HSE06 run on monoclinic HfO2, nearest-neighbor Cu(i)–In(Hf) pair, charge +1, spin 1/2, about C1 symmetry, nucleus: O with 1 Cu at 1.93 Å and 3 Hf at 2.15 to 2.21 Å, 1.93 Å from the atom with the most spin finished: smallest-magnitude principal value of the ¹⁷O hyperfine tensor = -24.7 MHz, intermediate-magnitude principal value of the ¹⁷O hyperfine tensor = -24.9 MHz, principal component of A(¹⁷O) with the largest absolute value = -72.1 MHz, core-polarisation term of the isotropic ¹⁷O HFCC = 12.4 MHz
HSE06 run on sapphire (Al2O3), nearest-neighbor V(O)–Ga(Al) pair, charge -1, spin 1/2, about C1 symmetry, nucleus: O with 4 Al at 1.83 to 2.00 Å, 2.9 Å from the atom with the most spin finished: smallest-magnitude principal value of the ¹⁷O hyperfine tensor = -34.1 MHz, intermediate-magnitude principal value of the ¹⁷O hyperfine tensor = -34.2 MHz, principal component of A(¹⁷O) with the largest absolute value = -46.2 MHz, core-polarisation term of the isotropic ¹⁷O HFCC = 2.53 MHz